[B2GP-PLYP-D3(BJ)//ωB97X-D3(BJ)] the gas-phase dissociation GaMe2(OtBu) → GaMe2 + OtBu (remark: not checked against measurements): bond dissociation energy at 0 K = 4.23 eV
[r2SCAN] Σ7 (321)[-111] symmetric tilt grain boundary in CsCl-type NiAl (remark: not checked against measurements): grain boundary energy = 1.101 J/m², excess volume per area = 0.23 Å
[optB88-vdW//r2SCAN+rVV10] bare Ru(0001) slab, reaction Ru(tmm)(CO)3 → Ru(tmm)(CO)2* + CO* (Ru(tmm)(CO)3 = tricarbonyl(trimethylenemethane)ruthenium) at a full inhibitor layer of benzaldehyde (bound by benzaldehyde → C7H5O* + ½ H2; 2.5 per nm²), cell footprint 1.57 nm² (remark: not checked against measurements; from a constrained structure, not a true saddle; other bonds change too; the inhibitors move aside, over an unknown barrier; the top may be a constrained point on the way into the layer): transition-state energy (relative to the separated reactants) = 1.91 eV, shift of the transition-state energy by the inhibitor (inhibited less uninhibited surface, each at its best site) = 5.06 eV
[PBEsol] tetragonal (P42/nmc) ZrO2 with Ca on 3.12% of the cation sites and compensating vacancies on 1.56% of the O sites, clamped to the polar phase's (111) plane at +3% biaxial strain, in its own lowest orientation, one quasi-random Zr31CaO63 cell (remark: the same calculation in r2SCAN+rVV10 missed its lab check; the tetragonal cell is distorted, and is tetragonal only on average; linear only in small fields): mean static permittivity (at fixed strain) = 39.0, static permittivity normal to the film (at fixed strain, with its fourfold axis at about 55° to the film's normal) = 29.9, lowest principal static permittivity (at fixed strain) = 22.3, middle principal static permittivity (at fixed strain) = 35.4, highest principal static permittivity (at fixed strain) = 59.4